{"formula": "(11-20) slab in vacuum with 14 cation layers cleaved from bulk wurtzite ZnO (space group P6_3mc)", "case": "bare surfaces", "xc": "r2SCAN+rVV10", "remark": "not checked against measurements", "interlayer spacing between cation layers 7 and 8 (numbered from the surface, averaged over both faces) [Å]": 1.610}
{"formula": "methylated a-SiO2 (SiOCH model) with 2.8 Si-CH3 and 1.4 OH per nm²", "case": "(1-ethyl-1,4-cyclohexadiene)(ethylbenzene)ruthenium adsorbed on a full inhibitor layer of butylphosphonic acid (bound by BuPO3H2 + OH* → PC4H10O3* + H2O; 0.7 per nm²), supercell area of 1.45 nm²", "xc": "transition-state theory on optB88-vdW//r2SCAN+rVV10", "remark": "not checked against measurements; one patch of a glass that a learned potential made; the slab may have a lower form; with estimated vibrations", "Arrhenius desorption activation energy of the intact molecule at 250 °C [eV]": 1.10, "common logarithm of k_des in s⁻¹ for the molecularly adsorbed species leaving intact at 150 °C": 6.0, "common logarithm of k_des in s⁻¹ for the molecularly adsorbed species leaving intact at 250 °C": 8.5, "common logarithm of k_des in s⁻¹ for the molecularly adsorbed species leaving intact at 350 °C": 10.2}